Simulation summary

compound & system & functional & remark & shortest bond from adsorbate Br to surface Hf [Å] & shortest hydrogen bond (Br-H···F, from the adsorbate's H to the acceptor) [Å] & largest change in Br-H bond length on adsorption [Å] \\
\hline
HBr on amorphous HfO$_2$ (6.7 F per nm²) & associative (non-dissociative) adsorption at 0.84 nm⁻² & r2SCAN+rVV10 & one small patch, and a learned potential made the glass; the surface is metastable, as it has a lower form; at best metastable, as a reacted form is lower in r2SCAN+rVV10; a bond of the surface opens & 2.82 & 1.30 & 0.148 \\